First-principles data

delta-AuSn, (10-10) in-plane biaxial strain of +3% / DFT-r2SCAN (remark: doubtful) / E(ε) − E(0): 9.306 meV/atom
Cd3 Cu1 O6 Zn2 [P3m1] / MACE-MPA-0 (machine-learned potential) / second-order elastic constant C44: 13.69 GPa
CsCl-type PdIn, uniaxial ε_[001] = -1.5%, ε⊥ = 0 / DFT-PBEsol / avg. NN distance rNN: 2.800 Å / shortest center-to-vertex distance in the Pd coordination polyhedron: 2.800 Å / distance from Pd to its farthest first-shell neighbor: 2.800 Å
WMo3Te8 [Imm2], -0.75% uniaxial strain along [001] / rVV10 (remark: doubtful) / mh* (harmonic average over directions): 1.473 m₀
C2 Ge2 Si3 Sn1 [Pm], shear strain of +3% between the [001] and [010] directions / DFT-PBE / avg. NN distance rNN: 2.088 Å / shortest center-to-vertex distance in the Sn coordination polyhedron: 2.321 Å / distance from Sn to its farthest first-shell neighbor: 2.321 Å
Au1 Bi1 O7 P2 [C2] / MACE-MPA-0 (machine-learned potential) / volume: 14.8 Å3/atom
Ge3 N8 Si3 [Pm] / DFT-r2SCAN / electron band mass: 0.36 m₀
S3 Se1 Zn4 [P3m1] / WC / theoretical electronic band gap: 1.54 eV